rhombohedral Cd₄SnTe₅ (R3̄m) was studied in LDA, where its lowest optical phonon at the zone centre (negative if imaginary) equals 33.15 cm⁻¹.
Within r2SCAN+D3(BJ), Ga2TeSe (P-6m2) (-1.2% uniaxial strain along [11-20]) is found to have a lowest optical phonon at the zone centre (negative if imaginary) of 17.87 cm⁻¹.
rhombohedral TiZrCrMo₃ (R3m) was studied in r²SCAN, where its lowest optical phonon at the zone centre (negative if imaginary) equals 167.3 cm⁻¹.
When unstrained AlN (P63mc) is measured, the refractive index is 2.15 (infrared). When unstrained AlN (zinc blende, F-43m) is measured, the electronic permittivity is 4.2. Within LDA, AlN (F-43m) (-3% uniaxial strain along [110]) is found to have a lowest optical phonon at the zone centre (negative if imaginary) of 668.5 cm⁻¹, a mean electronic relative permittivity of 4.529 and a long-wavelength refractive index (mean over directions) of 2.128.